First-principles data

Within binary-encounter-Bethe (BEB) theory on G0W0 levels//ωB97X-D3(BJ), gaseous Al(NEtMe)3 (name: tris(ethylmethylamido)aluminium) (remark: not checked against measurements) is found to have an electron-impact total ionization cross section (TICS) at 70 eV of 38.1 Å², an electron-impact total ionization cross section (TICS) at 100 eV of 36.8 Å², an electron-impact total ionization cross section (TICS) at 200 eV of 28.9 Å², an electron-impact total ionization cross section (TICS) at 500 eV of 16.8 Å² and an electron-impact total ionization cross section (TICS) at 1000 eV of 10.1 Å².